| Crystal | Space group | Functional | Remark | Mixing enthalpy with respect to R3m WS2 and R3m WTe2 [meV atom⁻¹] |
|---|---|---|---|---|
| W3Te5S | Cm, No. 8 | LDA | doubtful: it includes the strain energy of another functional's geometry | 19.48 |